We ran LAK on r2SCAN geometries on an O atom (bonded to 3 In and 1 Ga at 2.14 to 2.22 Å) in a-InGaZnO4 obtained at a quenching rate of 270 K ps⁻¹ (sample 5, generated by quenching, no defect introduced) (remark: such values missed their lab check; a learned potential made the glass; the sign means little, as η is near 1) and found that its oxygen-17 quadrupolar coupling C_Q is 1.21 MHz.